DFT results

| formula | symmetry | theory | DOS(EF) (with SOC) [per eV per atom] |
|---|---|---|---|
| Hf4C2TeS | P-6m2 | DFT-r2SCAN | 0.17 |